Computed values

DFT (PBE) gives the (0 0 1) surface plane of GeO4Si in P21, No. 4 (film 14.1 angstroms in thickness) an ionization energy of 8.07 eV. HSE06@PBE gives GeHf2O16Si4Sn in P-4m2, No. 115 a theoretical band gap of 3.00 eV.